## Ti₂FeTe₄ (space group C2/m)
r²SCAN results
energy of formation: -0.49 eV/atom